Calculated properties

Crystal	Symmetry	Case	Method	Remark	Result	experimental value
Zn₂MnCaBaAs₂O₂	I4mm	-	HSE06	doubtful: the k-mesh, or the interpolation on it, may be too coarse	largest on-site spin moment 4.435 μ_B	-
CaZrSeO6	P312	-	PET-OMat-S (machine-learned potential)	-	lowest q = 0 optical phonon frequency ν_opt (minus sign if imaginary) 76.21 cm^-1	-
CBrAs	R3m	-	MACE-MPA-0+D3(BJ) (machine-learned potential)	-	mean atomic volume 36 A^3/atom	-
Al₅Ni₂Ta	I4/mmm	-	AM05	doubtful: it includes the strain energy of another functional's geometry	formation energy per atom -0.5 eV atom⁻¹	-
GaLiSe₂	Ibam	-	r2SCAN+D3(BJ)	-	mass per unit volume 4.436 g/cm^3; average nearest-neighbor distance 2.484 Å; c-axis length 6.145 Å	GaLiSe2 (Pna21): density = 4.24 g/cm³ (single crystal, calculated from X-ray cell)
Ni₂Fe₃Mn₂	I4mm	-1% biaxial strain in the (110) plane	PBEsol	doubtful	average of the two in-plane principal stresses (tension taken as positive) -2.978 GPa	-
In₂PdRh	Pm3̄m	-	MACE-MPA-0 (machine-learned potential)	-	modulus of rigidity (Hill average) 27.93 GPa; E_VRH 77.90 GPa; highest Γ-point phonon frequency of the simulation cell 172.8 cm^-1; total-energy difference E − E(ordered Fm3̄m) -10.54 meV per atom; polycrystalline Poisson's ratio ν (Hill average) 0.395	-
Au₂Pd₄PtNi	I4/mmm	-	EAM (force field)	-	elastic modulus C44 66.02 GPa; polycrystalline Poisson's ratio ν (Hill average) 0.377; aggregate compressional wave velocity VP 4.050 km s⁻¹; polycrystalline shear wave velocity 1.801 km s⁻¹; Debye temperature from elastic constants 246.1 K	-
InSc₂S	P6₃/mmc	-	SG4	-	D(E) averaged from about 0.2 eV below to about 0.2 eV above EF 0.505 states/eV per atom	-
ordered Sr₀.₅Ca₀.₅IrO₃	C2/m	-	r2SCAN	-	unit-cell parameter a 9.954 Å; lattice constant b 3.205 Å; c-axis length 14.80 Å; mass per unit volume 8.553 g/cm^3; average nearest-neighbor distance 2.089 Å; lattice parameter β (conventional cell) 90.16 °	-
Si5C	Fmmm	-	PBEsol	-	formation energy per atom 0.5 eV atom⁻¹	-
Al₃Fe₄Mn	P4/mmm	+1% uniaxial strain along [001]	PBEsol+DMFT	-	largest paramagnetic-state d-shell local moment at long times 1.729 μ_B; maximum equal-time d-shell moment 2.513 μ_B; QP mass enhancement 2.467	-